First-principles data

Crystal & Symmetry & Case & Method & Remark & P 2p core-level shift relative to the perfect crystal [eV] & P 2p initial-state CLS vs. defect-free bulk [eV] & Screening contribution to the P 2p binding-energy shift with respect to the pristine crystal [eV] \\
\hline
zinc-blende InP & F4̄3m & pair made of a P antisite on the In site and the In vacancy, charge -1, atom: P with 3 In at 2.52 to 2.53 Å, 2.2 Å from the defect & r²SCAN ΔSCF & such values missed their lab check, which had only other elements; one k-point can split like atoms by about 0.3 eV & -0.90 & -0.86 & -0.04 \\